Calculations on the Hf-for-Nb substitution at a (11-20)-plane 180° domain wall in the R3c phase of LiNbO3 (the Y wall, charge -1, defect at (0.5, 0.5, 0.5) of the non-polar parent's rhombohedral cell, one defect per 82 Å² of wall) with r2SCAN+rVV10 yield a minimum Hf bond length at the lowest-energy domain-wall site of 2.02 angstrom, a Bader atomic charge of Hf in the minimum-energy configuration at the domain wall of 2.73 e, a smallest Hf bond length, lower-energy domain of 2.00 angstrom and a Bader atomic charge of Hf in the domain where it is most stable of 2.72 e.